At the r2SCAN level, Ba2SrAu3Zn6Ga3 (Fmm2, no. 42) shows an average DOS within approximately ±0.4 eV of the Fermi level of 0.453 states/eV per atom and a BaAuZn2Ga–SrAuZn2Ga mixing energy (I4mm endmembers as reference) of 1.526 meV per atom.

At the HSE06 level, the neutral V_Ru defect (site 1 of 4) in Ti3Ru8Al5 (I4mm, no. 107) (32-atom cell) shows an average DOS within approximately ±0.4 eV of the Fermi level of 0.415 states/eV per atom.

According to LDA, W substituting for Si in TaSi2 (P3212) (1 in 18) has an average DOS within approximately ±0.4 eV of the Fermi level of 0.346 states/eV per atom.

At the SG4 level, ordered Sr0.5Ca1.5Zn (P4mm, no. 99) shows an average DOS within approximately ±0.4 eV of the Fermi level of 0.831 states/eV per atom.

At the HSE06 level, BaGa3Al4 (P4/mmm, no. 123) (remark: doubtful) shows an average DOS within approximately ±0.4 eV of the Fermi level of 0.214 states/eV per atom.

According to HSE06, the Li_Ag defect in YbAg2Si2 (I4/mmm, no. 139) (1 in 10) has an average DOS within approximately ±0.4 eV of the Fermi level of 0.275 states/eV per atom.

According to PBEsol, the Pd_Ag defect (next to 5 Ag and 7 Pt) in Pt7Ag5 (P2/m, no. 10) (1 in 10) has an average DOS within approximately ±0.4 eV of the Fermi level of 0.896 states/eV per atom.

At the PBEsol level, the neutral V_Co defect in ZrWCoSi2 (I-4m2, no. 119) (25-atom cell) shows an average DOS within approximately ±0.4 eV of the Fermi level of 0.880 states/eV per atom, a spin polarization P close to the Fermi level of -5.95 %, a net spin magnetic moment per cell of 1.998 μB and a maximum local spin moment of 0.373 μB.